Crystal  Symmetry  Functional  Real part of the refractive index for E ∥ a at 589 nm  Refractive index n_b at 589 nm  Real part of the refractive index for E ∥ c at 589 nm
Al2CaSe4  Cccm  r2SCAN+rVV10 shifted to the HSE06 gap  2.53  2.41  2.41